First-principles data

formula, space group, case, theory, remark, result
SiC, No. 216, "CTB on (111), a rotation twin, with 2×10²⁰ free holes per cm³", LDA on r2SCAN geometries, not checked against measurements, fault energy -14.1 mJ/m²
clean Rh(111), -, "etch step SF6(g) → 3 F (each on 1 Rh) + SF3 (near the surface, with no covalent bond to it), where the SF3 is held as a cation (SF6 breaking its S-F bond), 0.99 nm² cell", r2SCAN+rVV10, r2SCAN+rVV10's magnetism here may be an artefact, F-S distance at the transition state (a bond that the reaction breaks) 1.75 Å; lower bound on the transition state's imaginary frequency 469 cm-1
non-crystalline In–Ga–Zn oxide with [In]:[Ga]:[Zn] = 2:1:1, -, "O atom (of a hydroxyl; neighbours Zn at 1.97 Å (which has 4 O), Zn at 2.02 Å (4 O), In at 2.24 Å (6 O); H at 1.006 Å; 1.01 Å from the defect) at interstitial H (charge +1; as a hydroxyl; nearest metals Zn at 2.2 Å, Ga at 2.4 Å, Zn at 2.4 Å, In at 2.6 Å and In at 2.8 Å)", LAK with a full core hole on r2SCAN geometries, such values missed their lab check; a learned potential made the glass, shift of the onset of the O K-edge absorption (relative to the same atom without the defect) 2.26 eV; shift of the centroid of the O K-edge absorption (relative to the same atom without the defect) 1.15 eV
the gas-phase reaction ZnH(NiPr2) → ZnH + NiPr2, -, -, ωB97M(2)//PBE0-D3(BJ), not checked against measurements, bond dissociation enthalpy at 298 K 315.2 kJ/mol
alpha-quartz SiO₂, No. 154, "complex of a boron-for-silicon substitution and an oxygen vacancy (B_Si–V_O), charge 0, spin 1/2, about C1 symmetry, nucleus: O with 2 Si at 1.61 to 1.62 Å, 1.62 Å from the atom with the most spin, the lower in isotropic coupling's size of 2 such", DFT-HSE06, -, principal ¹⁷O hyperfine value (smallest in size) -83.7 MHz; principal ¹⁷O hyperfine value (middle in size) -84.7 MHz; principal ¹⁷O hyperfine value (largest in size) -106 MHz; core-polarization part of the isotropic ¹⁷O hyperfine coupling 3.84 MHz
the gas-phase reaction Si(OtBu)4 + NH3 → Si(NH2)(OtBu)3 + tBuOH, -, -, transition-state theory on ωB97M-V//PBE0-D3(BJ), not checked against measurements; the barrier from the reactants' complex may be much higher, log10 of the rate per molecule in s⁻¹ under 100 Pa of the co-reactant (200 °C) -16.3; log10 of the rate per molecule in s⁻¹ under 100 Pa of the co-reactant (300 °C) -13.0; log10 of the rate per molecule in s⁻¹ under 100 Pa of the co-reactant (400 °C) -10.6
reaction Ir(MeCp)(cod)* → Ir(cyclo[C(CH2)CHCHCHCH])(cod)* + H* on Ir(111) precovered with 0.6 (MeCp) per nm², -, "1.61 nm² cell, cod: 1,5-cyclooctadiene", harmonic transition-state theory on optB88-vdW//rev-vdW-DF2, "the same calculation in rev-vdW-DF2 missed its lab check on clean surfaces' barriers; any barrier to entering the layer is left out; may be too fast, as any rise to the separated fragments isn't counted", "log10 of the reaction probability per collision from the gas (300 °C, if the layer doesn't block it) -0.8"
a-InGaZnO₄ (cooled at 3 K/ps) with interstitial Cl, -, "at a site where it rests at charge -1 as a chloride ion, with Cl bonded to In at 2.64 Å, Ga at 2.65 Å, Fermi level at the conduction band minimum, against ½Cl2", DFT-HSE06, a learned potential made the glass; not checked against measurements; one site in one model, formation energy (charge -1) -0.90 eV
"potassium-doped ZrO₂, monoclinic P21/c polymorph, 6.25% cation-site substitution, 4.69% of O sites vacant as compensation", -, "stress-free, one quasi-random Zr30K2O61 cell", r2SCAN+rVV10, -, mean Born effective charge of K 1.25 e; mean Born effective charge of Zr 5.22 e; mean Born effective charge of O -2.61 e
Ti(CH3NCH2)(N(CH3)2)Cl2 adsorbed on Al-terminated γ-TiAl(110), -, -, rev-vdW-DF2, this method missed its lab check, "formation energy (against Ti(s), CH4(g), NH3(g), HCl(g) and H2(g)) -1.72 eV"
amorphous Si₃N₄ with 4.3×10¹⁴ cm⁻² NH₂ and 4.3×10¹⁴ cm⁻² NH, -, "reaction N-H* + B2H6 → N-B2H5* + H2, 1.16 nm² cell", r2SCAN+rVV10, not checked against measurements; its edge-sharing tetrahedra may be unusually reactive; one patch of a glass that a learned potential made; other bonds change too; the slab has a lower form, reaction energy (from the separated reactants to the adsorbed products) -0.80 eV; reaction energy (from the separated reactants to the separated products) -0.73 eV; desorption energy of the gaseous product 0.07 eV
dissociative attachment process e + SiF(NCO) → F + Si(NCO)⁻ in the gas phase, -, -, ωB97M-V//ωB97X-D3(BJ), not checked against measurements, thermochemical threshold energy at 0 K 5.24 eV